cubic Nb12Al2GaSn [Fm-3, No. 202]; LAK (remark: doubtful: it includes the strain energy of another functional's geometry); mixing energy relative to Nb6AlGa and Nb6AlSn in the Pm-3 structure: 0.747 meV atom⁻¹